DFT results

Cu₃Ir₄ in No. 146 by DFT-r2SCAN => density of electronic states g(E) within roughly 0.2 eV on either side of the Fermi level 0.926 states/eV per atom
CoNi₅ in No. 189, lattice fixed to that of CoPd₅ by DFT-PBEsol => magnetic moment per atom 0.9 μB/atom
K₂S₃SeTa₂ in No. 156 by r2SCAN+rVV10+SOC (remark: doubtful) => hole effective mass (harmonic mean over directions) 0.474 m₀
La2NiP2 in I4/mmm, +3% biaxial strain in the (100) plane by DFT-HSE06 => min. optical phonon freq. at Γ (imag. as negative) 65.78 1/cm